Simulation summary

Ge5C (P3m1), (11-20) surface, 3.8 Å film by DFT (r2SCAN) → electron affinity (EA) 4.3 eV
N2OSi2, (010)-oriented slab, ~8 Å thick, outermost N replaced by P by HSE06@PBE → electron affinity (EA) 3.5 eV
wurtzite CdTe (P63mc, No. 186), (11-20)-oriented surface, 11.7 Å thin film by DFT-PBE → electron affinity (EA) 4.0 eV; vs experiment: CdTe (zinc blende, F-43m): electron affinity = 4.28 eV (300 K)
InGa2N3 (Cmc21), (100) surface, 9.9 Å film by TPSS → electron affinity (EA) 4.7 eV